According to DFT-HSE06, bromine substituting for sulfur in KNaS (Pnma) (1 of 8 replaced) (remark: doubtful: it includes the strain energy of another functional's geometry) has an energy of substitution of 1.24 eV. According to EAM (force field), Mg8Ni5PdCu2 (P2/m) (remark: doubtful: this method may have relaxed the cell to another structure than the given one) has a ΔE_mix vs. R-3m Mg4Pd3Cu and R-3m Mg4Ni3Cu of 0.598 meV per atom. At the BEEF-vdW level, a film with its surfaces parallel to the (010) planes of Y2ScRh3 (film thickness ~14 Å, {110}-oriented with respect to the parent cubic axes, Co in place of the outermost Rh) shows a computed electronic band gap of 0.00 eV. At the DFT-r2SCAN level, a film with its surfaces parallel to the (110) planes of ScAuAg (thickness ~7 Å, Cu replacing the outermost Ag atoms) shows an electron work function of 4.00 eV. At the DFT-HSE06 level, a film with its surfaces parallel to the (110) planes of PdNi4 (film thickness ~8 Å, {210}-oriented with respect to the parent cubic axes, Co in place of the outermost Ni) shows a density of states within about 0.2 eV of the Fermi energy of 0.287 states/eV per atom, a spin polarization near the Fermi level of -24.14 % and a max. atomic spin moment m_s of 2.129 μ_B. According to r2SCAN+D3(BJ)-ATM, Br substituting for S (5-fold site) in BaLaAgS3 (Cmcm) (1 in 18) has an energy of substitution of 0.81 eV. At the DFT-HSE06 level, Ba2Pt6SnGe (C2/m) shows a density of states within about 0.4 eV of the Fermi energy of 0.277 states/eV per atom. According to DFT-r2SCAN, a neutral carbon vacancy defect in HfZrCGe (P-6m2) (calculated in a cell of 32 atoms) has an average outward displacement of the defect's nearest neighbors of 0.055 Å and a max. displacement of host atoms of 0.057 Å. According to DFT-HSE06, the InBiTe2 (11-20) surface (R3m) (8.8 Å thick) has a mean NN distance of 2.974 Å, a height difference between the highest and lowest nuclei in the film of 6.871 Å and a minimum interatomic distance of 2.870 Å. According to DFT-HSE06, a film with its surfaces parallel to the (100) planes of TiVAl2 (~8 Å thick ({110} of the parent tetragonal lattice), outermost Al replaced by Ga) has a density of states within about 0.2 eV of the Fermi energy of 0.551 states/eV per atom. According to DFT-r2SCAN, the VNi8 (110) surface (I4/mmm) (10.4 Å thick) has a mean NN distance of 2.411 Å, a height difference between the highest and lowest nuclei in the film of 8.667 Å and a minimum interatomic distance of 2.372 Å. At the rev-vdW-DF2 level, the (10-11) surface of WB2 (R-3m) (12.3 Å film) shows a density of states within about 0.2 eV of the Fermi energy of 0.305 states/eV per atom.